First-principles data

an O vacancy near the interface of amorphous ZrO2 on amorphous SiO2 (4.0 Å into the amorphous ZrO2 from interface 2, at a site bonded to 3 Zr) was studied in DFT (r2SCAN) (remark: one site in one model; shallow levels aren't counted; a nearby site is lower; a lower state of another sort isn't counted; a charge that is stable in HSE06 wasn't tried in r2SCAN; a lower structure may be missing), where its stable charge with the Fermi level at the VBM of amorphous ZrO2 equals 2 e and its stable charge with the Fermi level at the CBM of amorphous ZrO2 equals 0.00 e. V_O defect in the interface region of a-ZrO$_2$ on a-Al$_2$O$_3$ (0.1 Å from interface 1 in a-Al$_2$O$_3$, coordinated by 2 Al and 1 Zr) was studied in DFT (r2SCAN) (remark: one site in one model; shallow levels aren't counted; includes a wider rearrangement of the stack; a lower structure may be missing), where its stable charge with the Fermi level at the VBM of amorphous ZrO2 equals 2 e and its stable charge with the Fermi level at the CBM of amorphous ZrO2 equals 0.00 e.